Simulation summary

Calculations on the reaction C2F3O2* + H2 → CF3COOH + H* at a full inhibitor layer of CF3COOH (bound by CF3COOH + OH* → C2O2F3* + H2O; 3.6 per nm²) on amorphous Al2O3 with 7.2 OH per nm² (1.11 nm² cell) with optB88-vdW//r²SCAN+rVV10 (remark: r2SCAN+rVV10 missed its lab check on layers' densities and losses; one patch of a glass that a learned potential made; the slab has a lower form) yield an ETS − EIS, with the adsorbed state as initial state (IS) of 1.99 eV, a transition-state energy referenced to the reactants at infinite separation of 1.84 eV, a reaction energy to the adsorbed products, relative to the separated reactants of 1.21 eV, an energy of the separated products relative to the separated reactants of 2.18 eV and a reaction energy for desorption of the gaseous product of 0.97 eV.

Calculations on Pb-doped antipolar orthorhombic Pbca Hf0.5Zr0.5O2 with 3.12% Pb on the cation sites and 1.56% charge-compensating O vacancies on the O sites (relaxed lattice parameters and positions (zero stress), one Zr16Hf15PbO63 SQS, no configurational averaging) with r²SCAN+rVV10 yield an effective coordination number of Pb of 6.1, an average bond length of Pb of 2.433 Å, an effective coordination number of Hf of 6.7, an average bond length of Hf of 2.129 Å, an effective coordination number of Zr of 6.7 and an average bond length of Zr of 2.148 Å.

Calculations on an excess Na atom in non-crystalline Zn2SiO4 (EF at midgap) with r²SCAN+rVV10 on r²SCAN geometries (remark: not checked against measurements; a learned potential made the glass) yield a minimum-energy charge state q of 1 e.

With r²SCAN, we obtain for Al on W's site in W in Im-3m (remark: the same calculation in PBEsol missed its lab check) a V_rel of -1.4 Å³, a biaxial strain coefficient of the formation energy, (110) plane, tensile strain positive of 33 meV/% and a dE_f/dε (uniaxial stress ∥ [100], tensile ε > 0) of 13 meV/%.

Calculations on the reaction Si-H* + MoO2Cl2 → Si-Cl* + MoHO2Cl (ligand's swap with surface hydrogen) on 2×1-reconstructed Si(100) with each dimer atom terminated by one H (1.18 nm² supercell) with transition-state theory on r²SCAN+rVV10 (remark: not checked against measurements) yield a log10 k_ads→TS (k in s⁻¹) at 300 °C of 3.5 and a log10 k_ads→TS (k in s⁻¹) at 400 °C of 4.8.

Calculations on Ca/Zr co-doped rocksalt GaN with 25% Ca and 25% Zr on the cation sites (relaxed lattice parameters and positions (zero stress), one Ga24Ca12Zr12N48 SQS, no configurational averaging) with HSE06 on r²SCAN+rVV10 geometries (remark: this method missed its lab check) yield a calculated E_gap (counting any defect levels) of 2.69 eV.

With harmonic transition-state theory on rev-vdW-DF2, we obtain for the reaction tmeda* → CH3N(CH3)CH2CHN(CH3)CH3* + H* on Ni-terminated δ-Ni2Si(100) (axes b < a < c) (tmeda: tetramethylethylenediamine) (remark: this method missed its lab check on barriers) a log10 of the rate constant of the forward reaction in s⁻¹ at 200 °C of 2.7, a log10 of the rate constant of the forward reaction in s⁻¹ at 300 °C of 4.7, a log10 of the rate constant of the forward reaction in s⁻¹ at 400 °C of 6.0, a 300 °C reverse rate constant per site at unit coverages, log10(k/s⁻¹) of 6.3 and a log10 of the reactive sticking probability at 300 °C of 0.0.

With r²SCAN+rVV10//rev-vdW-DF2, we obtain for H2 adsorbed on Si-terminated CoSi2(111) precovered with 2.0 Co(Cp) per nm² (supercell area of 1.49 nm²) (remark: the same calculation in rev-vdW-DF2 missed its lab check on clean surfaces) an Ead (negative = bound) of -0.08 eV.

Calculations on a free-standing 1 nm diameter [001] nanowire of TiSi2 in Fddd (with a the shortest axis and c the longest, 48 atoms per repeat, as Ti16Si32) with RPBE on rescaled r²SCAN geometries (remark: this method missed its lab check on elements' work functions; partly reconstructed from the ideal cut) yield a work function Φ of 4.04 eV.

With r²SCAN-D4/SMD//B3LYP-D4, we obtain for the aqueous Si-Si cleavage reaction between HF and the SiH2(OH)-SiF3 cluster model of silicon (with 3 extra explicit water molecules and 1 M etchant, via an associative route) (remark: this method missed its lab check) an effective activation Gibbs energy at 25 °C (maximum rise above the lowest preceding minimum, reactants and off-path minima included) of 45.2 kJ/mol and a log10 of the per-bond transition state theory rate in s⁻¹ at 25 °C in 1 M etchant of 4.9.

With RPBE//r²SCAN+rVV10, we obtain for the reaction Ga* + BF3(g) → [1 B in Ga's place]* + GaF3(g) at a top Ga atom (originally bonded to 3 O) on bare β-Ga2O3(010) (1.37 nm² cell) (remark: not checked against measurements; the surface is metastable, as it has a lower form) a reaction energy ΔE of the surface conversion of 0.16 eV.

Calculations on a Ga-for-C substitution (Ga(C)) in 4H-SiC (hexagonal C position in the 4H lattice, charge q = +1, 2 unpaired e⁻) with r²SCAN yield an off-center displacement of Ga of 0.07 Å.

Calculations on an O atom (bonded to 3 In and 1 Zn; 3.40 Å from the defect) at an O vacancy (charge +2; the missing O was bonded to 2 In and 1 Zn; nearest metals Zn at 2.0 Å, In at 2.3 Å, In at 2.6 Å, Ga at 3.2 Å and Zn at 3.3 Å) in amorphous indium gallium zinc oxide with an atomic ratio of In:Ga:Zn = 3:1:2 with r²SCAN (remark: such values missed their lab check; a learned potential made the glass) yield a C_Q(¹⁷O) of -1.21 MHz and a quadrupole asymmetry parameter η of 0.76.

With r²SCAN+rVV10, we obtain for a free-standing (001) slab of polar orthorhombic (Pca21) HfO2 with 6 cation layers (P along c, adsorption of 1 OH⁻ on the P+ surface and 1 H⁺ on the P− surface per 26 Å²) (remark: not checked against measurements) a longitudinal surface stress along the 5.01 Å edge of the surface cell (negative if compressive) of 2.06 N/m, a τ⊥ (surface stress normal to the 5.01 Å cell edge, tension positive) of -0.45 N/m and an absolute off-diagonal component of the surface stress tensor, with one axis along the 5.01 Å cell edge of 2.67 N/m.

With ωB97M-V//r²SCAN+rVV10, we obtain for the etch step (*O)2Si(OH)2 + H2O(g) → (*O)Si(OH)3 + *OH (H2O breaking the Si-O back bond, with a neighbouring group of the surface as the proton's relay) on amorphous SiO2 with an OH coverage of 4.1 nm⁻² (Si site with initial Si–O bond lengths of 1.60, 1.63, 1.64 and 1.64 Å, cell area 1.45 nm²) (remark: r2SCAN+rVV10 missed its lab check on barriers; a higher saddle may lie on the way; one patch of a glass that a learned potential made; one site of one small amorphous model; the surface is metastable, as it has a lower form) a forward activation barrier starting from the adsorbed reactant of 2.26 eV, an energy of the TS referenced to the separated reactants of 1.63 eV and a reverse reaction barrier of 1.82 eV.

Calculations on the reaction SiH2OCH3* → SiHOCH3* + H* on Si-terminated TaSi2(10-12) with RPBE//rev-vdW-DF2 (remark: the surface itself rearranges) yield an energy barrier for the surface reaction from the adsorbed initial state of 0.38 eV.

With r²SCAN, we obtain for oxygen vacancy in 1:1:2 amorphous In-Ga-Zn oxide (In:Ga:Zn cation ratio) (electron chemical potential at the CBM, ½O2 as the reservoir) (remark: a learned potential made the glass; not checked against measurements) a σ(E_f) at the most stable site across samples, q = +2 of 0.23 eV and a σ(E_f) at the most stable site across samples, q = 0 of 0.18 eV.

Calculations on an antiparallel bilayer of SnS2 on GaS in AbbA BaC stacking (sites lettered from the bottom, anions in capitals, strained to a common lattice) with r²SCAN+rVV10 (remark: not checked against measurements) yield a vertical separation between the closest atomic planes of neighboring layers of 3.148 Å, a potential step ΔV (upper minus lower vacuum) of -27.9 mV, an interlayer shear phonon frequency with the layers treated as rigid of 16.8 cm⁻¹, a layer-breathing mode (LBM) frequency for rigid layers of 31.5 cm⁻¹ and a transferred electron density Δn (bottom layer → top layer) of 1.17 ×10¹² cm⁻².

Calculations on perovskite SrZrO3 ((001) film at 0% biaxial strain, space group Pnma) with GGA-PBEsol (remark: not checked against measurements) yield a total-energy difference (strained minus stress-free cell) of 0.2 meV per formula unit and a mean in-plane stress σ∥ (tension positive) of 0.1 GPa.

With scalar-relativistic r²SCAN, we obtain for an isolated system of one neutral aluminum atom and one neutral nickel atom (energetically most favorable electronic state identified) a highest occupied orbital eigenvalue εH at 1.8 Å of -3.93 eV and a highest occupied orbital eigenvalue εH at 2 Å of -3.66 eV.

With r²SCAN-D4//ωB97X-D3(BJ), we obtain for the gas-phase dissociative ionization e⁻ + HtBu-amd → CH3C(NH)NC(CH3)3⁺ (rearranged) + tBu + 2 e⁻ (parent molecule: N,N'-di-tert-butylacetamidine) a minimum energy thermochemically required for the reaction at 0 K of 8.25 eV.

Calculations on an O atom (bonded to C, and to 2 Mo of the surface) of intact adsorbed butanal on Mo(110), with half a layer of O in threefold hollows (2×1) (coverage 0.89 per nm²) with r²SCAN ΔSCF on r²SCAN+rVV10 geometries (remark: not checked against measurements) yield a core-level O 1s binding-energy shift (relative to O bonded to C in gaseous butanal, after adding the adsorbate-free surface's work function) of -1.99 eV, an initial-state part of the O 1s shift (relative to O bonded to C in gaseous butanal, after adding the adsorbate-free surface's work function) of 1.89 eV and a final-state (screening) part of the O 1s shift (relative to O bonded to C in gaseous butanal, after adding the adsorbate-free surface's work function) of -3.88 eV.

Calculations on the gas-phase dissociation PdCl2(PMe3) → PdCl(PMe3) + Cl with PBE0-D3(BJ)//ωB97X-D3(BJ) (remark: not checked against measurements) yield a D_0 of 3.29 eV.

Calculations on a C atom (bonded to O and Ru, and to 3 Ru of the surface; one of 3 alike) of intact adsorbed tricarbonyl(1,3-cyclohexadiene)ruthenium on Ru(0001)-p(2×2)-O (θ = 1/4, hcp sites) (θ = 0.99 nm⁻²) with r²SCAN on r²SCAN+rVV10 geometries yield a ground-state q_Bader(C) of 0.49 e, a Q_Bader of C (final state, incl. core-hole charge) of -0.21 e, a Bader electron gain ΔN of the adsorbate in response to core ionization (overestimates the transferred charge) of 1.08 and a spread of the C 1s initial-state shifts across like atoms (highest minus lowest) of 0.09 eV.

Calculations on a free-standing (001) slab of polar orthorhombic (Pca21) ZrO2 with 3 cation layers (polarization along c, 1 F⁻ adsorbed on the positive surface and 1 O replaced by F on the negative surface per 27 Å² cell) with one-shot HSE06 on r²SCAN+rVV10 orbitals and geometries (remark: not checked against measurements) yield a specific surface energy (mean of both faces, relative to the crystal and free HF and H2O at 0 K) of 0.93 J/m^2, a ΔE vs. bulk m-phase (P21/c) and free HF and H2O at 0 K of 580.4 meV per cation and an E_rel of the parent crystal (reference: bulk monoclinic P21/c) of 62.4 meV per cation.

With PBEsol on r²SCAN+rVV10 geometries, we obtain for a free-standing (010) slab of polar orthorhombic (Pca21) Hf0.5Zr0.5O2 with 8 cation layers ([001] polar axis, Hf and Zr on alternating atomic planes, H2O adsorbed on both surfaces at 2 per 27 Å² each) (remark: the same calculation in r2SCAN+rVV10 missed its lab check) a specific surface energy (mean of both faces, relative to the crystal and free H2O at 0 K) of -0.14 J/m^2 and an adsorption energy per H2O relative to the bare film (negative if favorable) of -1.616 eV.

With r²SCAN, we obtain for diffusion of the Ni vacancy along the Σ3 (112)[1-10] symmetric tilt grain boundary in CsCl-type NiAl (remark: not checked against measurements; may depend on the cell's width) a defect segregation energy, E_seg, from the NiAl bulk to the boundary (negative for attraction) of -0.01 eV.

With r²SCAN+rVV10, we obtain for the ligand transfer F* + Al(CH3)3 → CH3* + AlF(CH3)2, which hands CH3 to a top Y atom (originally bonded to 8 F) on YF3(010) (1.66 nm² cell) (remark: the saddle may be that of another motion) a Bader charge of the reacting F atom at the transition state of -0.89 e, a Bader charge of the reacting Al atom at the transition state of 2.41 e and a Bader charge of the reacting C atom at the transition state of -0.55 e.

Calculations on the reaction NH2* + EtOH → OEt* + NH3 (EtOH = ethanol) on AlN(0001) with 0.75 ML NH2 + 0.25 ML NH3 on the surface Al atoms (cell footprint 1.00 nm², gas pressure set to 10 Pa) with transition-state theory on rev-vdW-DF2//r²SCAN+rVV10 (remark: this method missed its lab check on sticking probabilities; an unconfirmed saddle; the polar slab has an unscreened field; with estimated vibrations) yield a log10 of the net turnover frequency in s⁻¹ at 150 °C, neglecting competing reactions of -32.2, a log10 of the net turnover frequency in s⁻¹ at 250 °C, neglecting competing reactions of -26.2, a log10 of the net turnover frequency in s⁻¹ at 350 °C, neglecting competing reactions of -22.2 and a log10 of the net turnover frequency in s⁻¹ at 450 °C, neglecting competing reactions of -19.2.

With ωB97M-V//ωB97X-D3(BJ), we obtain for gas-phase elimination of an atomic oxygen anion from Mo(O)H⁻ to leave MoH (remark: not checked against measurements; a ground state's spin is unsure) a ΔE_diss(0 K) of 5.52 eV.

Calculations on hydrogen atoms randomly occupying carbon lattice sites in WC in P-6m2 (2.9 defects per 100 lattice sites, i.e. 6% of the C sublattice) with GGA-PBEsol yield a typical dNN(H–H) of 5.15 Å, a typical interatomic distance from hydrogen to the closest carbon atom of 2.74 Å, a typical interatomic distance from hydrogen to the closest tungsten atom of 2.10 Å, a typical dNN(C–C) of 2.83 Å, a typical interatomic distance from carbon to the closest tungsten atom of 2.18 Å and a typical dNN(W–W) of 2.82 Å.

With ωB97X-D3(BJ), we obtain for gaseous AlMe3(PMe3)⁺ (doublet, cation of: trimethyl(trimethylphosphine)aluminium) a distance from the Al centre to the nearest ligand C atom of 1.938 Å, a maximum Al–C distance (central atom to ligand) of 2.374 Å, a R_Al–P of 2.416 Å, a minimum C-Al-C angle of 99 °, a maximum bond angle θ(C-Al-C) of 133 ° and a min ∠C-Al-P of 97 °.